First-principles data

Within HSE06, gold interstitial migration in rock-salt MgO (path: the lowest for long-range travel, charge +1) (remark: not checked against measurements) is found to have a lowest principal value of the saddle's elastic dipole less the ground state's orientation average (positive if it expands the crystal) of -2.9 eV, a middle principal value of the saddle's elastic dipole less the ground state's orientation average (positive if it expands the crystal) of 0.7 eV and a highest principal value of the saddle's elastic dipole less the ground state's orientation average (positive if it expands the crystal) of 3.0 eV.